Computed values

| Crystal | Space group | Method | Bulk modulus [GPa] |
|---|---|---|---|
| hexagonal Rh3GdB2 | P6/mmm, #191 | r2SCAN meta-GGA | 218 |